Simulation summary

With r²SCAN with HSE06 band edges, we obtain for scandium incorporated on the beryllium sublattice in tetragonal BeCN2 in I-42d, #122 an unpaired electron count at charge +1 of 0.00, an unpaired electron count at charge -1 of 0.00, an unpaired electron count at charge -2 of 1 and an unpaired electron count at charge -3 of 0.00. Calculations on an orthorhombic CoSe2(120) slab (outermost layer a half-occupied layer of Co, subsurface 2 Se) with r²SCAN yield a sphere-integrated magnetisation of the outermost cobalt atoms of 0.31 μB. With r²SCAN+rVV10, we obtain for a tetragonal AgAlMg2Se4(001) slab in I-42m, #121 (outermost layer a half-occupied layer of Mg, subsurface 2 Se, from the bulk band edges) an ionisation energy of 7.1 eV. Calculations on an orthorhombic NdO3Ti(100) slab in Pnma, #62 (outermost layer 2 O, subsurface Nd, from the bulk band edges) with r²SCAN+U (remark: 4f levels left out) yield an E_vac − E_CBM of 2.3 eV. With HSE, we obtain for the aluminum-yttrium pair (Al(Hf)–Y(Hf)) in monoclinic ordered Hf0.5Zr0.5O2 in Pc, #7 (an ordered alloy) (remark: the host may rearrange around Al_Hf–Y_Hf(0); the host may rearrange around Al_Hf(+1); the host may rearrange around Y_Hf(+1)) a binding energy E_b (Fermi level at the host's own trapped hole's level, positive = bound) of 1.05 eV. With r²SCAN, we obtain for the vacancy-vacancy pair (V(O)–V(O)) in wurtzite BeO in P63mc, #186 (remark: v_O–v_O(+4) may not be converged) a transition level ε(4+/2+) measured from the VBM of 1.97 eV. Calculations on a randomly substituted solid solution of ScPd2Sn0.75Al0.25 in Fm-3m, #225 with r²SCAN yield a heat of mixing of -4.0 meV per atom, an interaction parameter Ω of -0.085 eV per shared site, a volumetric mass density of 8.58 g/cm³ and a departure of the cell volume from Vegard's law (positive if larger) of 0.2 %. Calculations on monoclinic Ag2Ga2S3Te in C2, #5 with r²SCAN with HSE06 band edges yield a p-type pinning energy E_pin(p) − E_VBM of 0.19 eV and a depth of the n-type pinning level below E_C of 0.55 eV. Calculations on the (100) surface of K2Co(CO3)2·4H2O in P21/c (ending in H over O, from the bulk band edges) with HSE yield an ionisation energy of 5.9 eV. Calculations on a gallium antisite on the nitrogen site in monoclinic BGa7N8 in Cm, #8 (site 4b at 0.08 0.28 0.53) with r²SCAN with HSE06 band edges (remark: further charges may be stable) yield a transition level ε(4+/3+) measured from the VBM of 1.06 eV, a transition level ε(4+/3+) measured down from the CBM of 2.33 eV, a transition level ε(3+/2+) measured from the VBM of 1.32 eV, a transition level ε(3+/2+) measured down from the CBM of 2.08 eV, a transition level ε(2+/1+) measured from the VBM of 1.74 eV and a transition level ε(2+/1+) measured down from the CBM of 1.66 eV. Calculations on the (10-10) surface of Co3N in P6322 (ending in Co2N over 2 Co) with r²SCAN yield a work function Φ of 4.4 eV. Calculations on a dilute In solute in Mo2N in I41/amd with r²SCAN (remark: it replaces Mo) yield a heat of solution ΔH_sol at the solubility limit of 1.71 eV and a misfit volume ΔV of 5.3 Å³ per solute atom. Calculations on the (110) surface of Mg17GaAl11 in Cm (ending in half a plane of Mg over 2 Mg and 2 Al) with r²SCAN yield a work function Φ of 3.6 eV. With r²SCAN, we obtain for a trigonal Al2ErGe2(10-12) slab in P-3m1, #164 (outermost layer Ge, subsurface Al) an out-of-plane displacement of outer germanium atoms (positive away from the slab centre) of 0.04 Å. With r²SCAN, we obtain for a trigonal Mg2Pd3Sn(0001) slab in P-3m1, #164 (outermost layer a half-occupied layer of Sn, subsurface Pd) a surface formation energy of 1.4 J m-2. With r²SCAN with HSE06 band edges, we obtain for N on Se's site in LaCuSe2 in P21/c (site 4e at 0.09 0.72 0.5) a transition level ε(0/1-) measured from the VBM of 0.02 eV and a transition level ε(0/1-) measured down from the CBM of 1.71 eV.